## GdScCu8Ga2 (No. 115)
GGA-PBEsol results
net spin moment: 0.59 Bohr magnetons per atom

## AgInSn2 (P4/mmm), (110) surface, 4.7 Å film
GGA-PBEsol results
calculated band-gap energy: 0.00 eV

## Al4Ta2C5 (No. 12), neutral missing C atom (v_C) (next to 3 Al and 3 Ta), 33-atom supercell, referenced to the pure elements
GGA-PBEsol results
energy of formation: 1.03 eV

## Ru2GeSn (No. 123), neutral missing Ge atom (v_Ge), 32-atom supercell, referenced to the pure elements
r²SCAN results
energy of formation: 1.24 eV

## CaZrV2O8(100) (No. 119), 7.0 Å thick
GW (G₀W₀@r²SCAN) results
calculated band-gap energy: 5.65 eV

## EuZnSbF, (100) surface slab, t ≈ 8 Å, outermost Sb atoms replaced with P
HSE results
ionization energy: 3.00 eV

## RuGa2Al6 (No. 157), neutral missing Al atom (v_Al) (13-fold site), 27-atom supercell, referenced to the pure elements
r²SCAN results
energy of formation: 0.51 eV

## Hf3RuCu2(110) (No. 123), 9.1 Å thick
r²SCAN results
average nearest-neighbor distance ⟨dNN⟩: 2.666 angstrom
film thickness t from the outermost nuclear positions: 7.032 angstrom
minimum interatomic distance: 2.632 angstrom